Calculated properties

r2SCAN meta-GGA predicts that an O atom (bonded to 1 In and 2 Ga; 3.97 Å from the defect) at interstitial H (charge -1; as a hydroxyl; nearest metals Ga at 2.5 Å, Ga at 2.5 Å, Ga at 2.8 Å, Ga at 2.9 Å and In at 3.0 Å) in amorphous InGaZnO4 (remark: such values missed their lab check; a learned potential made the glass; metals trap two of the electrons, and in HSE06 such forms are almost never as stable as charge +1; includes a lasting rearrangement of the glass) has a quadrupole coupling C_Q of ¹⁷O of 5.36 MHz and a field-gradient asymmetry η of 0.18. HSE06 on r²SCAN geometries predicts that an O atom (bonded to 1 In, 1 Ga and 1 Zn; 1.75 Å from the defect) at interstitial H (charge +1; as a hydroxyl; nearest metals Zn at 2.6 Å, In at 2.6 Å, In at 2.8 Å, Zn at 2.8 Å and Ga at 3.0 Å) in amorphous InGaZnO_x (In/Ga/Zn molar ratio 1/1/2) (remark: such values missed their lab check; a learned potential made the glass) has a quadrupole coupling C_Q of ¹⁷O of 3.42 MHz. LAK on r²SCAN geometries gives an O atom (bonded to 1 In, 1 Ga and 1 Zn at 1.81 to 2.05 Å) in amorphous InGaZnO_x (In/Ga/Zn molar ratio 2/1/1) (defect-free, quenched sample 1) (remark: such values missed their lab check; a learned potential made the glass) a quadrupole coupling C_Q of ¹⁷O of 5.06 MHz.